First-principles data

At the RPBE//rev-vdW-DF2 level, AlI3 adsorbed on the (110) facet of Al3Ta with Al as the terminating layer (remark: the same calculation in rev-vdW-DF2 missed its lab check on binding energies) shows a G_ads (harmonic), 10 Pa, 200 °C of -0.23 eV, a G_ads (harmonic), 10 Pa, 300 °C of 0.04 eV and a G_ads (harmonic), 10 Pa, 400 °C of 0.30 eV.
At the optB88-vdW//rev-vdW-DF2 level, CHOH(a) → HCO(a) + H(a) on the Ru(0001) facet (remark: the same calculation in rev-vdW-DF2 missed its lab check) shows an activation energy from the adsorbed reactant of 0.77 eV.
At the RPBE//rev-vdW-DF2 level, Al(CH3)Cl2/Rh(111) (remark: the same calculation in rev-vdW-DF2 missed its lab check on binding energies) shows a G_ads (harmonic), 10 Pa, 200 °C of 0.46 eV, a G_ads (harmonic), 10 Pa, 300 °C of 0.72 eV and a G_ads (harmonic), 10 Pa, 400 °C of 0.98 eV.
At the PBEsol ΔSCF on r2SCAN geometries level, a fluorine–fluorine defect pair (F_{i}–F_{i}) in 4H-SiC (4H polytype, charge 0, atom: F with 3 Si at 1.84 to 2.06 Å, 1 F at 2.13 Å and 5 C at 2.31 to 2.34 Å, part of the defect) (remark: such values missed their lab check, which had only other elements) shows a F 1s core-level binding energy shift relative to substitutional F on the C site in charge state +1 of -1.93 eV.